Crystal & Symmetry & System & Method & Result \\
\hline
V2ZnMgF10 & C2, #5 & - & LAK & largest local magnetic moment (spin contribution) 1.854 Bohr magnetons \\
TiVO4 & Pnc2 & -3.6% biaxial strain in the (100) plane, other dimensions held & PBEsol & density of electronic states g(E) within roughly 0.4 eV on either side of the Fermi level 0.417 states/eV per atom; degree of spin polarisation around EF 87.71 %; largest local magnetic moment (spin contribution) 0.916 Bohr magnetons; energy difference ΔE with respect to the unstrained lattice 47.41 meV per atom; direction-averaged in-plane stress σip (positive for tension) -22.55 GPa \\
V2Ag4O7 & P-3m1, #164 & - & r2SCAN & E_form -1.29 eV atom⁻¹ \\
WTaS4 & Cm, #8 & - & PBE+D3(BJ) & cell volume per atom 17.9 Å^3/atom \\